DFT results

defect chalcopyrite CdAl2Te4 / PBEsol+D3(BJ) / calculated band gap 1.51 eV
Pd3Zn(0001) slab (P63/mmc), film 6.8 angstroms in thickness / DFT-PBE / electronic DOS in a window of about ±0.2 eV centered on the Fermi energy 1.125 states/eV per atom
CoNi2Si6(100) slab (I4/mmm), film 5.7 angstroms in thickness / DFT-PBE / work function 4.92 eV
SnZnSe2 (R3m), two-dimensional crystal, 2 monolayers / PBE+D3(BJ) / energy of cleavage 0.41 J/m^2
monoclinic GaAlO3 / DFT-PBE (remark: doubtful: it includes the strain energy of another functional's geometry) / heat of formation -2.30 eV/atom
InAlO3 (Cm) / rSCAN / electron band mass 0.29 m0
Fe8Co5Ni3 (P2/m) / DFT (r2SCAN) / electronic DOS in a window of about ±0.4 eV centered on the Fermi energy 0.655 states/eV per atom / spin polarisation of the electronic states near the Fermi level -61.74 % / maximum local spin moment 2.988 μ_B
NbWS4 (Cm) / PBE+D3(BJ) / heat of formation -1.07 eV/atom